First-principles data

Ru-Cu compound RuCu [P-6m2, No. 187], (11-20) face, d_slab = 7.8 Å; DFT-PBEsol; WF 4.6 eV
lanthanum gallium telluride La2GaTe [Cmcm, No. 63], (001) face, d_slab = 13.1 Å; DFT-HSE06; WF 2.7 eV
Sc-Au-Ag-Ga compound ScAuAgGa, slab model of the (110) surface, ~9 Å thick, outermost Ag replaced by Li; DFT-r2SCAN; WF 2.9 eV
nickel hafnium arsenide NiHfAs2, slab model of the (001) surface, film thickness ~13 Å, plane indexed on the ordered lattice; DFT (LDA); WF 4.8 eV
Ag-Al compound Ag4Al3 [Immm, No. 71], (100) face, d_slab = 7.6 Å; DFT-HSE06; WF 4.2 eV
silver telluride Ag3Te2 [P-421m, No. 113], (001) face, d_slab = 20.5 Å; DFT-PBEsol; WF 5.0 eV
Pd-Au-In compound PdAu2In [I-4m2, No. 119], (100) face, d_slab = 4.1 Å; DFT-r2SCAN; WF 4.7 eV
Zr-Ti-Pd-In compound ZrTiPdIn [P4mm, No. 99], (110) face, d_slab = 12.8 Å; DFT-HSE06; WF 4.0 eV
Ru-Pt compound Ru6Pt [C2/m, No. 12], (100) face, d_slab = 8.8 Å; vdW-DF; WF 4.4 eV
Fe2Pt3Al [Cmmm], (010) surface, 5.8 Å film; rVV10+SOC; WF 5.1 eV
ZrPt7Ge2 [I4/mmm], (100) surface, 8.0 Å film; rev-vdW-DF2; WF 5.2 eV
TaIrSi [Pnma], (110) surface, 4.9 Å film; DFT (LDA); WF 4.7 eV
silver sulfide AgS2 [Pa-3, No. 205], (001) face, d_slab = 15.3 Å; DFT-PBEsol; WF 5.2 eV
titanium monoboride [Pnma, No. 62], (110) face, d_slab = 6.8 Å; DFT-r2SCAN; WF 3.8 eV
In4Se3S, Cl substituting for S (site 2 of 2) in a sheet, 1 in 4; DFT-HSE06 (remark: doubtful); WF 4.2 eV
Mg4La2IrRh [Amm2], (010) surface, 10.4 Å film; DFT-PBEsol; WF 3.2 eV